DFT results

| Formula | Space group | Functional | Result |
|---|---|---|---|
| Ni5Pt3 | P4/mmm | r²SCAN | mean Ni Bader volume 10.3 Å³; mean Pt Bader volume 16.1 Å³ |
| Y2HfTaN4 | P2/m | r²SCAN | mean Y Bader volume 12.7 Å³; mean Hf Bader volume 11.0 Å³; mean Ta Bader volume 11.7 Å³; mean N Bader volume 13.0 Å³ |
| Sc2CuGa9 | P4/mmm | r²SCAN | mean Sc Bader volume 11.4 Å³; mean Cu Bader volume 13.6 Å³; mean Ga Bader volume 17.9 Å³ |
| silver scandium zirconium telluride Ag3Sc3ZrTe8 | #166 | r2SCAN+rVV10 | mean Ag Bader volume 20.3 Å³; mean Sc Bader volume 11.9 Å³; mean Zr Bader volume 15.2 Å³; mean Te Bader volume 38.3 Å³ |
| lead europium iodide PbEuI4 | #12 | r2SCAN+rVV10 | mean Pb Bader volume 26.9 Å³; mean Eu Bader volume 22.1 Å³; mean I Bader volume 51.6 Å³ |
| ScRuPtAl | Pmmm | r²SCAN | mean Sc Bader volume 9.1 Å³; mean Ru Bader volume 21.0 Å³; mean Pt Bader volume 23.8 Å³; mean Al Bader volume 6.7 Å³ |
| Sr17Ge6N14 | #2 | r²SCAN | mean Sr Bader volume 19.9 Å³; mean Ge Bader volume 27.8 Å³; mean N Bader volume 19.1 Å³ |
| copper iron scandium oxide Cu2FeScO4 | #164 | r2SCAN+U | mean Cu Bader volume 15.5 Å³; mean Fe Bader volume 8.0 Å³; mean Sc Bader volume 8.1 Å³; mean O Bader volume 12.4 Å³ |
| zirconium indium selenide Zr5In3Se | #193 | r²SCAN | mean Zr Bader volume 17.6 Å³; mean In Bader volume 29.2 Å³; mean Se Bader volume 22.2 Å³ |
| CmWN3 | #40 | r²SCAN | average Bader volume of Cm 18.8 Å³; mean W Bader volume 11.3 Å³; mean N Bader volume 15.9 Å³ |
| rubidium lead plutonium sulfide Rb3PbPu3S8 | #166 | r2SCAN+rVV10 | mean Rb Bader volume 28.8 Å³; mean Pb Bader volume 24.4 Å³; mean Pu Bader volume 19.6 Å³; mean S Bader volume 32.9 Å³ |
| RbBaScSi3O9 | P21/c | r²SCAN | mean Rb Bader volume 24.8 Å³; mean Ba Bader volume 25.3 Å³; mean Sc Bader volume 8.4 Å³; mean Si Bader volume 2.8 Å³; mean O Bader volume 16.1 Å³ |
| SrSnCl4 | I-4m2 | r2SCAN+rVV10 | mean Sr Bader volume 18.9 Å³; mean Sn Bader volume 22.6 Å³; mean Cl Bader volume 36.2 Å³ |
| intermetallic RbKCdPb | #40 | r²SCAN | mean Rb Bader volume 34.1 Å³; mean K Bader volume 27.8 Å³; mean Cd Bader volume 42.0 Å³; mean Pb Bader volume 60.1 Å³ |
| C10H8FNO4 | P-1 | r2SCAN+rVV10 | mean C Bader volume 9.1 Å³; mean H Bader volume 5.8 Å³; mean O Bader volume 14.9 Å³; mean N Bader volume 6.9 Å³; mean F Bader volume 15.4 Å³ |
| intermetallic La4AuZn | #62 | r²SCAN | mean La Bader volume 28.9 Å³; mean Au Bader volume 36.6 Å³; mean Zn Bader volume 32.2 Å³ |